Q: What does r²SCAN give for WSi2 (C11b), (114)[1-10] symmetric tilt GB, Mo on Si site (Si substitutional site, 0.2 Å off the boundary plane, 1 solute/0.82 nm²) (remark: not checked against measurements)?
A: The bulk-to-segregation-site energy difference for the solute, substitutional in bulk WSi2 as reference (negative = exothermic segregation) is -3.20 eV.